Simulation summary

Compound; Space group; Functional; ΔEf [eV/atom]
Li2GaBS4; I-4, No. 82; r2SCAN; -1.06